{"formula": "4H-SiC", "case": "Fe_Si, 4H structure, h site of the Si sublattice, 1 × 10^20 charge-neutral defects per cm³", "xc": "PBEsol (partly with r2SCAN force constants) + T-matrix and Boltzmann transport", "remark": "the same calculation in r2SCAN missed its lab check; from a small supercell, whose images affect the defect strongly", "⟨τ_ph-def⁻¹⟩ at 2 THz [ns⁻¹]": 0.15, "⟨τ_ph-def⁻¹⟩ at 3 THz [ns⁻¹]": 0.90, "⟨τ_ph-def⁻¹⟩ at 4 THz [ns⁻¹]": 4.0, "⟨τ_ph-def⁻¹⟩ at 6 THz [ns⁻¹]": 110, "⟨τ_ph-def⁻¹⟩ at 8 THz [ns⁻¹]": 100, "⟨τ_ph-def⁻¹⟩ at 12 THz [ns⁻¹]": 72}